When CoCuAl (Imma) (at p = 12 GPa) is calculated with DFT-LDA, the density of states within about 0.2 eV of the Fermi energy is 0.689 states/eV per atom, the spin polarisation near the Fermi level is -46.35 % and the largest single-site spin moment (m$_{max}$) is 0.727 Bohr magnetons.

When LaZrBr$_{2}$ (R3m) is calculated with LDA (VWN) (remark: doubtful: the average over energy may be far from the value at the Fermi level itself, and can even change the other way), the density of states within about 0.2 eV of the Fermi energy is 1.149 states/eV per atom.